Q: What does r2SCAN+rVV10 give for a short-circuited capacitor of tetragonal P4mm BaTiO3 (001) between a SrO-terminated SrRuO3(001) bottom electrode and a Pt(001) top electrode (17 cation planes ending in TiO2, cubic perovskite SrRuO3 and fcc Pt electrodes coherently matched to the film, abrupt single-domain model, P pointing from the top interface toward the bottom, plane 1 next to the top interface) (remark: not checked against measurements)?
A: The mean cation Bader charge in cation plane 1 is 2.18 e, the mean cation Bader charge in cation plane 2 is 1.57 e, the mean cation Bader charge in cation plane 3 is 2.29 e, the mean cation Bader charge in cation plane 4 is 1.56 e, the mean cation Bader charge in cation plane 5 is 2.29 e and the mean cation Bader charge in cation plane 6 is 1.56 e.